Simulation summary

slab model of the tetragonal ZrO2 (101) surface (P42/nmc, free-standing, 6 cation layers), indexed on a 3.6 × 3.6 × 5.2 Å cell, bare, doped with 1 Si for Zr per 45 Å² cell, dopants in the second cation layer by LDA on r2SCAN+rVV10 geometries (remark: the same calculation in r2SCAN+rVV10 missed its lab check) => E_seg (vs. middle of the slab, negative = favorable) -0.090 eV per Si
freestanding (001)-oriented HfO2 thin film 6 cation layers thick, cut from the ferroelectric orthorhombic Pca2_1 phase, silicon substituted for hafnium in the surface cation layer on the negative polar side, 1 per 52 Å² (1×2) cell, each cell with 2 OH⁻ added on the positive side and 2 H⁺ on the negative, polar axis along c by PBEsol on r2SCAN+rVV10 geometries (remark: the same calculation in r2SCAN+rVV10 missed its lab check; includes a lasting rearrangement of the host) => E_seg (vs. middle of the slab, negative = favorable) -2.129 eV per Si
freestanding (001)-oriented Hf0.5Zr0.5O2 thin film 6 cation layers thick, cut from the ferroelectric orthorhombic Pca2_1 phase, polar axis c, Hf and Zr in alternate planes, 1×2 cell, with 2 × (OH⁻ added on the positive face and H⁺ added on the negative face), doped with 1 Si for Hf per 53 Å² cell, dopants in the outermost cation layer at the polarization's positive face by LDA on r2SCAN+rVV10 geometries (remark: the same calculation in r2SCAN+rVV10 missed its lab check; the doped film is only metastable with the dopants in the middle) => E_seg (vs. middle of the slab, negative = favorable) -1.347 eV per Si